Computed values

Within GFN1-xTB (tight binding), TaNb2MoS8 (space group Pmm2, no. 25) (uniaxial [100] strain of +0.5%) (remark: doubtful: the cells may differ in a second way, such as a distortion that only some of them made, so their differences needn't come from the stated change) is found to have a density of states within about 0.4 eV of the Fermi energy of 0.740 states/eV per atom and a uniaxial tensile stress (negative in compression) of 1.283 GPa.
Sr2ScNbO6 (space group P4/mcc) was studied in HSE06, where its ΔE vs. I4/m order equals 23.43 meV per atom.
Within HISS, Cu3Mo13 (space group Amm2, no. 38) is found to have a density of states within about 0.4 eV of the Fermi energy of 0.540 states/eV per atom.
Within DD-r2SCANH, Hf2ZrTiO8 (space group C2/m) (+1.5% biaxial strain in the (001) plane) is found to have a computed min. direct gap of 4.529 eV.
In2STe2 (space group Imm2, no. 44) was studied in r²SCAN, where its compression modulus equals 20 GPa.
Within r²SCAN, Zr4InBi (space group Cmmm) is found to have a lattice parameter along the a axis of 5.306 Å, a length of lattice vector b of 9.852 Å, a c-axis lattice parameter of 5.292 Å, a volumetric mass density of 8.267 g/cm3, a nearest-neighbor distance averaged over all atoms of 3.098 Å and a shortest Zr nearest-neighbour distance of 3.093 Å.
CdAl2SnO6 (space group P-3m1, no. 164) (biaxially strained by -1% in the (0001) plane) was studied in r2SCAN+D3(BJ), where its mean atomic volume equals 11.6 Å³/atom.
Within MACE-MPA-0 (machine-learned potential), Sr4CuAuSb2 (space group P4/mmm) is found to have an elastic stiffness constant C44 of 14.93 GPa, a VRH Poisson's ratio of 0.259, a longitudinal sound velocity vl (polycrystalline) of 3.101 km/s, a transverse acoustic velocity vT in polycrystalline form of 1.768 km/s and a Debye temperature (elastic) of 186.4 K.
GaCoF6 (space group R-3) was studied in LDA, where its computed bandgap equals 0.00 eV.
NbHfPt2Se8 (space group C2/m) was studied in r2SCAN+rVV10, where its mean atomic volume equals 22.7 Å³/atom.
Within r²SCAN, BaSrHgGe (space group F-43m, no. 216) (using the BaSrHgSn cell parameters) is found to have a nearest-neighbor distance averaged over all atoms of 3.575 Å and an average distance from the Ge site to its 8 nearest neighbors of 3.575 Å.
Within MS0, Ga5Al2P4Sb3 (space group R3m, no. 160) (remark: doubtful: it includes the strain energy of another functional's geometry) is found to have a ΔHf of -0.26 eV/atom.
Ti2CuAl (space group Pmmm, no. 47) was studied in GGA-PBEsol, where its density of states within about 0.2 eV of the Fermi energy equals 0.872 states/eV per atom.
Within r²SCAN, Ti4NiGaN2 (space group P-6m2, no. 187) (uniaxial [1-100] strain of -0.5%) is found to have a computed bandgap of 0.00 eV.
Within r²SCAN, Be2SnGePAs3 (space group P1, no. 1) (P = 1 GPa) is found to have a computed min. direct gap of 1.226 eV.
URh2Ge2 (space group I4/mmm, no. 139) was studied in HISS, where its net magnetic moment μ equals 0.00 μB per atom.
Within MACE-MPA-0 (machine-learned potential), V2MoCoIr2Si3 (space group Amm2, no. 38) is found to have a modulus of rigidity (Hill average) of 97.76 GPa, a VRH Young's modulus of 258.5 GPa, a VRH Poisson's ratio of 0.322, a longitudinal sound velocity vl (polycrystalline) of 6.072 km/s, a transverse acoustic velocity vT in polycrystalline form of 3.110 km/s and a Debye temperature (elastic) of 438.4 K.
Within DD-RSH-CAM, carbon dioxide phase I (P = 6 GPa) is found to have a computed bandgap of 12.40 eV.
Within r²SCAN, Ru3Cd7 (space group Im-3m, no. 229) is found to have a mean atomic volume of 20.6 Å³/atom.
Within r²SCAN, Sr2AgBi (space group Fm-3m, no. 225) is found to have an energy per atom referenced to form 1 in space group P4/mmm of -124.2 meV per atom.
Within DD-r2SCANH, rock-salt MgS (space group Fm-3m) is found to have a computed min. direct gap of 5.822 eV.
Within vdW-DF2, Fe4As5O13 (space group P-1) (remark: not the ground state) is found to have a net magnetic moment μ of 0.86 μB per atom.
Within MACE-MPA-0 (machine-learned potential), MnNi14Sn (space group P4/mmm, no. 123) is found to have an elastic stiffness constant C44 of 114.6 GPa, a VRH Poisson's ratio of 0.308, a longitudinal sound velocity vl (polycrystalline) of 5.776 km/s, a transverse acoustic velocity vT in polycrystalline form of 3.044 km/s and a Debye temperature (elastic) of 448.3 K.
Within r²SCAN, Ba3MgTa2S9 (space group P-3m1) is found to have an electron effective mass of 0.29 m_0.